First-principles data

Task: estimate the GW (G0W0@PBEsol) result for Ag2O4PbSi (I-4, No. 82) (pressurized to 8 GPa).
Answer: calculated smallest direct gap 2.233 eV

Task: estimate the PBEsol result for As4BIn4Sb (R3m, No. 160).
Answer: volume 26.5 Å³ per atom

Task: estimate the r²SCAN+rVV10 result for MnSe8W3 (R-3m, No. 166).
Answer: volume 21.3 Å³ per atom

Q: What does PBEsol give for CdHg3S4 (R3m)?
A: The bulk modulus is 61 GPa.

Q: What does HSE06+D3 give for AlCl6Lu (C2, No. 5)?
A: The calculated band gap is 6.19 eV.

Task: estimate the PET-OMat-S (machine-learned potential) result for Bi2FeNaO6 (R3, No. 146).
Answer: bulk modulus 98 GPa

Q: What does r2SCAN give for CoNi4 (I4/m, No. 87) (sheared by +3% between the [110] and [001] axes)?
A: The magnetic moment is 0.95 μB per atom.

Q: What does PBEsol give for Mn2Co3Si (P63/mmc)?
A: The density of states within about 0.4 eV of the Fermi level is 1.223 states/eV per atom, the spin polarisation near the Fermi level is -21.66 %, the shear modulus (Hill average) is 74.97 GPa, the Young's modulus (Hill average) is 196.6 GPa, the elastic constant C11 is 282.6 GPa and the elastic constant C12 is 142.4 GPa.